Computed values

At the HSE06 hybrid DFT level, hexagonal LaAgSb (space group P6$_3$/mmc, hexagonal) (constrained to the LaCuSb lattice) shows a computed band gap of 0.00 eV.